Simulation summary

When Fe₃O₄ (111) with a PrB₆ (111) overlayer is calculated with r2SCAN+rVV10, the work per unit area to separate the interface into two free surfaces is 2.11 J/m^2, the shortest distance across the interface is 2.05 Å and the Φ(film) − Φ(substrate) is 0.396 eV.